{"formula": "W₃SnS₆Se₂", "sg": "Pm", "xc": "PBE+D3(BJ)", "electronic density of states near the Fermi level (within about 0.4 eV) [states/eV per atom]": 0.190}
{"formula": "La₂ScInO₆", "sg": "P2₁/c", "case": "+1.2% biaxial strain in the (001) plane", "xc": "vdW-DF-C09", "hole effective mass (harmonic mean over directions) [m₀]": 1.248}